First-principles data

| Crystal | Space group | Method | Net moment [μB per atom] |
|---|---|---|---|
| ZrRh | #63 | r²SCAN | 0.00 |
| KTaTe2 | P-6m2 | HSE06+D3 | 0.00 |
| Na2PdSe2 | Cmc21 | r²SCAN | 0.00 |
| Cs3Pt2Ge2Br | #63 | r2SCAN+rVV10 | 0.00 |